Computed values

Within r2SCAN+rVV10//rev-vdW-DF2, NH2NH adsorbed on Ru(0001) precovered with 1.9 chd per nm² (1.59 nm² cell, chd: 1,3-cyclohexadiene) (remark: the same calculation in rev-vdW-DF2 missed its lab check on clean surfaces; the clean surface's cell may differ in width) is found to have an E$_{ads}$ − E$_{ads}$(clean surface), positive if weaker of 0.41 eV.
Within optB88-vdW//rev-vdW-DF2, adsorbed H atom on C-precovered Mo(110), C precoverage 9.1 × 10¹⁴ cm⁻² (1.75 nm² cell) (remark: the same calculation in rev-vdW-DF2 missed its lab check on clean surfaces; the surface itself rearranges; the layer rearranges into a lower form than its reference; may include a further rebuilding of the surface; the clean surface's cell may differ in width) is found to have an E$_{ads}$ − E$_{ads}$(clean surface), positive if weaker of -0.60 eV.